First-principles data

Compound, Functional, "d_min(B–Ir), adsorbate B to surface Ir [angstrom]", "d_min(Cl–Ir), adsorbate Cl to surface Ir [angstrom]", Intra-adsorbate B–H bond length [angstrom], Intra-adsorbate B–Cl bond length [angstrom]
adsorbed BHCl on Ir(111), rev-vdW-DF2, 2.15, 2.43, 1.20, 1.94